DFT results

## amorphous Si3N4 with 4.3 NH2 and 4.3 NH per nm², dicarbonyl(cyclopentadienyl)cobalt adsorbed, 1.16 nm² cell
r2SCAN+rVV10 results
remark: one patch of a glass that a learned potential made; the slab has a lower form
shortest distance from the molecule's Co to the surface's H: 2.69 Å
Q_Bader(adsorbate): -0.01 e